DFT results

With r²SCAN+rVV10, we obtain for CsTlHgCl4 (P21/m) an electrons per atom (filled shells, Cs 5p) of 6.0, a band centre from the valence band top (filled shells, Cs 5p) of -6.52 eV, an electrons per atom (filled shells, Tl 6s) of 1.9, a band centre from the valence band top (filled shells, Tl 6s) of -2.91 eV, an electrons per atom (filled shells, Tl 6p) of 0.8 and an electrons per atom (filled shells, Hg 5d) of 9.9.
With DFT-r2SCAN, we obtain for the Ti-V-Sn compound Ti3V3Sn2 (R32) an electrons per atom (filled shells, Ti 3d) of 3.0, a band centre from the Fermi level (filled shells, Ti 3d) of -1.49 eV, an electrons per atom (filled shells, V 3d) of 4.0, a band centre from the Fermi level (filled shells, V 3d) of -1.46 eV, an electrons per atom (filled shells, Sn 5s) of 1.3 and a band centre from the Fermi level (filled shells, Sn 5s) of -8.48 eV.
Calculations on thallium neptunium fluoride (Tl2NpF6) (P4_2/mnm) with r²SCAN+U yield an electrons per atom (filled shells, Tl 6s) of 1.9, a band centre from the valence band top (filled shells, Tl 6s) of -2.88 eV, an electrons per atom (filled shells, Tl 6p) of 0.4, a band centre from the valence band top (filled shells, Tl 6p) of -4.10 eV, an electrons per atom (filled shells, Np 6d) of 1.2 and a band centre from the valence band top (filled shells, Np 6d) of -4.52 eV.
With DFT-r2SCAN, we obtain for the Au-In-Ga-Sn compound Au3InGaSn (P2_1/m) an electrons per atom (filled shells, Ga 4s) of 1.4, a band centre from the Fermi level (filled shells, Ga 4s) of -6.20 eV, an electrons per atom (filled shells, Ga 4p) of 2.0, a band centre from the Fermi level (filled shells, Ga 4p) of -4.34 eV, an electrons per atom (filled shells, Sn 5s) of 1.7 and a band centre from the Fermi level (filled shells, Sn 5s) of -6.97 eV.
Calculations on rubidium potassium sodium hydride (RbKNaH3) (P2_1/m) with DFT-r2SCAN yield an electrons per atom (filled shells, Rb 4p) of 6.0, a band centre from the valence band top (filled shells, Rb 4p) of -10.51 eV, an electrons per atom (filled shells, K 3p) of 6.0, a band centre from the valence band top (filled shells, K 3p) of -13.05 eV, an electrons per atom (filled shells, H 1s) of 1.6 and a band centre from the valence band top (filled shells, H 1s) of -0.61 eV.
Calculations on MgHPO3·6H2O (R3) with r²SCAN+rVV10 yield an electrons per atom (filled shells, H 1s) of 0.4, a band centre from the valence band top (filled shells, H 1s) of -6.06 eV, an electrons per atom (filled shells, P 3p) of 1.5, a band centre from the valence band top (filled shells, P 3p) of -4.61 eV, an electrons per atom (filled shells, O 2p) of 5.1 and a band centre from the valence band top (filled shells, O 2p) of -2.99 eV.
Calculations on the Mg-Pd-Pt-Ag compound Mg4Pd2PtAg (R-3m) with DFT-r2SCAN yield an electrons per atom (filled shells, Pd 4d) of 9.7, a band centre from the Fermi level (filled shells, Pd 4d) of -3.10 eV, an electrons per atom (filled shells, Pt 5d) of 9.5, a band centre from the Fermi level (filled shells, Pt 5d) of -3.26 eV, an electrons per atom (filled shells, Ag 4d) of 9.9 and a band centre from the Fermi level (filled shells, Ag 4d) of -5.57 eV.
With DFT-r2SCAN, we obtain for the Hf-Pt-Ga compound HfPtGa5 (P4/mmm) an electrons per atom (filled shells, Ga 4p) of 2.0 and a band centre from the Fermi level (filled shells, Ga 4p) of -4.50 eV.